{"compound": "gaseous W(CO)4(PMe3)⁺", "system": "doublet, cation of: tetracarbonyl(trimethylphosphine)tungsten", "method": "ωB97X-D3(BJ)", "Hirshfeld charge on the W atom [e]": 0.24, "least positive Hirshfeld charge on one carbonyl ligand [e]": 0.05, "most positive Hirshfeld charge on one carbonyl ligand [e]": 0.12, "Hirshfeld charge on the trimethylphosphine ligand [e]": 0.48, "Hirshfeld spin population on the W atom": 0.66, "lowest Hirshfeld spin population on one carbonyl ligand": 0.00}